CdZn2Se3 (P31m, #157) was studied in PBEsol, where its calculated electronic band gap equals 0.88 eV.
Mg2VBr6 (C2/m, #12) was studied in rev-vdW-DF2, where its calculated electronic band gap equals 1.28 eV.
LaGa2 (P6/mmm, #191) was studied in HSE06, where its calculated electronic band gap equals 0.00 eV. Experiment gives it a band gap of 0 eV (a metal, no gap).
Within rev-vdW-DF2, a slab model of the (100) surface of La2Pd2Sn (thickness: approx. 12 Å, indexing: ordered cell, substitution: Lu for outermost La) is found to have a calculated electronic band gap of 0.00 eV.